compound	symmetry	theory	net magnetic moment μ [μ_B/atom]
PbSn2I6	P-31m	hybrid DFT (HSE06)	0.0